Simulation summary

With r2SCAN meta-GGA, we obtain for Sc₃In in Pmmn, no. 59 a heat of formation of -0.34 eV per atom.